Computed values

formula; symmetry; theory; bulk modulus [GPa]
Cd2HgZnSe4; P3m1; DFT-PBEsol; 54
InGaSb; P63/mmc; SevenNet-l3i5 (machine-learned potential); 41